| Formula | Symmetry | Case | Method | Remark | Defect formation enthalpy ΔHf [eV] |
|---|---|---|---|---|---|
| zinc-blende gallium nitride | - | neutral N vacancy, N-rich case, periodic cell with 32 atoms | PBEsol | - | 3.89 |
| ullmannite-type NiSbSe | - | neutral Sb vacancy, 24-atom cell, μi = μi(pure element) | PET-OMat-S (machine-learned potential) | - | 1.35 |
| rutile-type calcium bromide | - | neutral interstitial Cu, Br-rich case, periodic cell with 24 atoms | PBE | doubtful: it includes the strain energy of another functional's geometry | 3.20 |
| D019 YAl3 | P63/mmc | neutral Al-on-Y antisite, 24-atom cell, Y-rich | LAK | doubtful: it includes the strain energy of another functional's geometry | 3.55 |
| trigonal Sn2MgSSe2 | P-3m1, #164 | neutral Sn antisite on the S site, 24-atom cell, μi = μi(pure element) | r²SCAN | - | 2.29 |
| monoclinic Mg4SSe3 | Pm, #6 | neutral Mg vacancy (site 4 of 4), 32-atom cell, μi = μi(pure element) | PBEsol | - | 5.28 |
| wurtzite MgO | P63mc | neutral O vacancy, 36-atom cell, Mg-rich | MACE-MPA-0 (machine-learned potential) | - | 1.12 |
| rhombohedral SnGeSeTe | R3m, #160 | neutral Sn vacancy, 28-atom cell, μi = μi(pure element) | rev-vdW-DF2 | doubtful: it includes the strain energy of another functional's geometry | 1.36 |
| cubic niobium monocarbide | - | neutral interstitial N, 32-atom cell, μi = μi(pure element) | MACE-MPA-0 (machine-learned potential) | - | 3.09 |
| rhombohedral In4Te3 (tetraindium tritelluride) | R-3m, #166 | neutral interstitial N, Te-rich case, periodic cell with 28 atoms | r²SCAN | doubtful | 1.06 |
| trigonal Mo4STe7 | P3m1, #156 | neutral interstitial Cu, 36-atom cell, μi = μi(pure element) | SevenNet-l3i5 (machine-learned potential) | doubtful: it includes the strain energy of another functional's geometry | 0.69 |
| rhombohedral Ga2In2PAs3 | R3m, #160 | neutral In vacancy (next to 3 As and 1 P), 32-atom cell, μi = μi(pure element) | SevenNet-0 (machine-learned potential) | - | 1.94 |
| trigonal ZnMg2O3 | P-3m1, #164 | neutral Mg antisite on the Zn site, 24-atom supercell under +1.2% (0001) biaxial strain ({111} of the parent cubic lattice), pure-element chemical potentials | LDA | - | -3.00 |
| W2SSe3 | Pmn21 | neutral Se vacancy (site 2 of 3), 24-atom cell, from the pure elements | r²SCAN+D3(BJ) | - | 3.12 |
| tetragonal AlLaBaO4 | I4mm, #107 | neutral Al vacancy, 35-atom cell, μi = μi(pure element) | PBEsol | - | 10.78 |
| rhombohedral In4PAsSb2 | R3m, #160 | neutral P vacancy, 32-atom cell, μi = μi(pure element) | PBE | doubtful: it includes the strain energy of another functional's geometry | 1.19 |